Simulation summary

rhombohedral VAl3O6 (space group R3), biaxial ε∥ = +1%, (0001) plane by PBE => lattice parameter a 4.937 Å, c 13.22 Å, mass per unit volume 4.069 g/cm3, mean distance to the closest neighbouring atom 1.898 Å, minimum distance from O to its nearest neighbors 1.869 Å, maximum distance from O to its first-shell neighbors 2.085 Å
rhombohedral NaLiTa2S6 (space group R32), P = 15 GPa by PBEsol => (V − V0)/V0 -13.43 %
hexagonal close-packed ruthenium metal, under biaxial strain of +2% in the (0001) plane, other dimensions fixed by PBE => density of states N(E) averaged over approximately EF ± 0.2 eV 0.885 states/eV per atom, Fermi velocity averaged over the Fermi surface 6.001 10⁵ m/s, E_strain 23.86 meV atom⁻¹, mean in-plane stress (negative in compression) 13.22 GPa
monoclinic MgZn2Te3 (space group Cm), +1% [100] uniaxial strain by r2SCAN => E_strain 0.513 meV atom⁻¹, tension-positive uniaxial stress 0.541 GPa